{"formula": "TaNbGa6", "sg": "#123", "xc": "DFT-PBEsol", "remark": "without LO-TO splitting", "highest-frequency Γ mode without LO–TO splitting [cm^-1]": 248}